First-principles data

Crystal & Space group & Method & Result \\
\hline
ZnSnN2 & P-6m2 & optB86b-vdW & atomic volume 15.0 Å^3/atom \\
trigonal ZnSiN$_{2}$ & No. 156 & HSE03 & calculated bandgap energy 1.63 eV \\